intermetallic ZrNi₅ (Cmmm, No. 65), +0.8% uniaxial strain along [010] by DFT-PBEsol (remark: without LO-TO splitting) => maximum zone-center phonon frequency (no LO-TO splitting) 264 cm^-1
intermetallic NbV₅ (C2/m, No. 12) by PET-OMat-S (machine-learned potential) => average volume per atom 14.3 Å3/atom
intermetallic MgYZn₂In (I-4m2, No. 119) by PET-OMat-S (machine-learned potential) => B_0 59 GPa
hafnium zirconium nitride (HfZrN) (Pmn2₁, No. 31) by DFT-r2SCAN => DOS within ~0.2 eV of E_F 0.413 states/eV per atom, unscreened plasma energy averaged over polarisation directions 3.867 eV, direction-averaged ρλ 15.44 10⁻¹⁶ Ω m²
InAlTe3 (P21/m), +2.4% shear strain between [010] and [001] by HSE06+D3 => computed minimum direct energy gap 1.302 eV, E(ε) − E(0) 0.309 meV/atom, shear component of the stress tensor 0.117 GPa
Na2PbCl4 (Cmmm) by DFT-PBEsol => average volume per atom 27.1 Å3/atom
intermetallic La₄NiGa₃ (Pmm2, No. 25) by DFT-r2SCAN => lattice constant a 4.326 angstrom, b 4.600 angstrom, unit cell dimension c 10.63 angstrom, ρ 6.463 g/cm³, avg. NN distance r_NN 2.789 angstrom
IrSiTe (P2₁/c, No. 14) by B1WC => computed band gap E_g 1.81 eV
magnesium zinc selenide (Mg₄ZnSe₅) (R3m, No. 160), at 3 GPa by DFT-HSE06 => average volume per atom 24.4 Å3/atom
LaCo₂GeP (I4mm, No. 107) by DFT-PBEsol => heat of formation -0.86 eV/atom
HfPb2GeO8 (Immm) by DFT-HSE06 => computed minimum direct energy gap 1.849 eV
sodium lithium arsenide (NaLi₂As) (R3m, No. 160) by DFT-HSE06 => electron band mass 0.17 m₀